## Cs4I3Cl (space group P4/mmm)
r2SCAN meta-GGA results
magnetization M: 0.0 μ_B/atom

## F5 Ni2 (space group Cmmm)
r2SCAN+U results
magnetization M: 0.0 μ_B/atom

## Al8 Li1 Mn4 (space group I4/mmm)
r2SCAN meta-GGA results
magnetization M: 0.8 μ_B/atom

## Na2PdC2 (space group P4/mmm)
r2SCAN meta-GGA results
magnetization M: 0.0 μ_B/atom